DFT results

r2SCAN run on Zr6VZn5 (Cmmm) finished: nearest neighbours (Zr–Zn) = 2.84 Å, nearest neighbours (Zr–V) = 2.90 Å
r2SCAN run on Nb3Au (P4/mmm) finished: nearest neighbours (Nb–Nb) = 2.81 Å, nearest neighbours (Nb–Au) = 2.89 Å
r2SCAN+rVV10 run on Ba4BiSbO (I4mm) finished: nearest neighbours (Ba–O) = 2.64 Å, nearest neighbours (Ba–Sb) = 3.42 Å, nearest neighbours (Ba–Bi) = 3.69 Å
r2SCAN+rVV10 run on C16H15 (P-1) finished: nearest neighbours (C–H) = 1.09 Å, nearest neighbours (C–C) = 1.39 Å
r2SCAN run on SrWMnP2 (I-4m2) finished: nearest neighbours (Mn–P) = 2.40 Å, nearest neighbours (W–P) = 2.40 Å, nearest neighbours (Sr–P) = 3.27 Å
r2SCAN+U run on K4NiF6 (R-3c) finished: nearest neighbours (Ni–F) = 2.03 Å, nearest neighbours (K–F) = 2.56 Å
r2SCAN run on Sc9MgIn2 (P4/mmm) finished: nearest neighbours (Sc–In) = 3.19 Å, nearest neighbours (Sc–Sc) = 3.19 Å, nearest neighbours (Sc–Mg) = 3.21 Å
r2SCAN+U+rVV10 run on KVCl4 (I-4) finished: nearest neighbours (V–Cl) = 2.23 Å, nearest neighbours (K–Cl) = 3.37 Å
r2SCAN+rVV10 run on Hg4AsI5 (Cmce) finished: nearest neighbours (Hg–As) = 2.51 Å, nearest neighbours (Hg–I) = 2.66 Å
r2SCAN+U+rVV10 run on Cs4FeO3 (P-1) finished: nearest neighbours (Fe–O) = 1.87 Å, nearest neighbours (Cs–O) = 2.86 Å
r2SCAN+rVV10 run on Cs4RbCuO2Se (P4/mmm) finished: nearest neighbours (Cu–O) = 1.78 Å, nearest neighbours (Rb–O) = 2.74 Å, nearest neighbours (Cs–O) = 2.94 Å, nearest neighbours (Cs–Se) = 3.76 Å
r2SCAN run on Ra4AcIr3O12 (C2/m) finished: nearest neighbours (Ir–O) = 1.92 Å, nearest neighbours (Ac–O) = 2.41 Å, nearest neighbours (Ra–O) = 2.88 Å